Simulation summary

Crystal, Space group, Functional, Average volume per atom [Å3/atom]
Mg₄TaNbN₆, "C2, monoclinic", mBEEF, 10.3